Computed values

the formation of HiPr-amd* and NH2* from iPr-amd* and NH3* on the Cu(111) facet (HiPr-amd: N,N'-diisopropylacetamidine, iPr-amd: N,N'-diisopropylacetamidinate) was studied in RPBE//rev-vdW-DF2, where its activation barrier from the separately adsorbed reactants equals 0.92 eV.